Calculated properties

At the hybrid DFT (HSE06) level, a neutral B-on-N antisite defect (B_N) (site 1 of 3) in B5N3PAs in Imm2 (50-atom simulation cell) shows a computed maximum gap around the Fermi energy of 0.682 eV and a computed highest occupied to lowest unoccupied eigenvalue gap of 0.000 eV.

At the DD-r2SCANH level, Cu replacing Zn (Cu_Zn) in ZnBeS2 in I-42d (sublattice concentration 1/8) shows a computed maximum gap around the Fermi energy of 3.500 eV, a computed highest occupied to lowest unoccupied eigenvalue gap of 0.000 eV and a highest spin moment of any atom of 0.366 μ_B.

At the hybrid DFT (HSE06) level, a neutral N vacancy in AgNCO in R3m (32-atom cell) shows a computed maximum gap around the Fermi energy of 2.992 eV, a computed highest occupied to lowest unoccupied eigenvalue gap of 0.000 eV, a net magnetic moment of the simulation cell (spin only) of 0.996 μ_B and a highest spin moment of any atom of 0.214 μ_B.

At the DFT (PBEsol) level, a neutral Te vacancy (site 6 of 9) in Zn10STe9 in P1 (40-atom cell) shows a computed maximum gap around the Fermi energy of 0.840 eV and a computed highest occupied to lowest unoccupied eigenvalue gap of 0.840 eV.